Within r2SCAN+rVV10, H2 adsorbed on amorphous SiO2 with 4.1 OH per nm², carrying the product of O-H* + Ru(dmpd)2 → O-Ru(dmpd)* + Hdmpd (1.45 nm² cell) (remark: not checked against measurements; one patch of a glass that a learned potential made; the precursor's own reaction is doubtful; the slab has a lower form) is found to have a molecular adsorption energy (negative if bound) of -0.60 eV.